| compound | system | functional | remark | log10 of the permeability in mol/(m s Pa) (that cell's, dilute gas, 25 °C) | log10 of the permeability in mol/(m s Pa) (that cell's, dilute gas, 200 °C) | log10 of the permeability in mol/(m s Pa) (that cell's, dilute gas, 400 °C) |
|---|---|---|---|---|---|---|
| non-crystalline As2Se3 | one CO2 molecule, at one cell's bottleneck, centred 1.46 Å from the nearest atom of the undisturbed glass, closest contact C to Se 2.87 Å | transition-state theory on r2SCAN+rVV10 | not checked against measurements; a learned potential made the glass; a lower path may be missing; the top is approximate, as no saddle converged; uncertain by an order of magnitude or more; a real film may be far more permeable | -31.5 | -25.5 | -22.4 |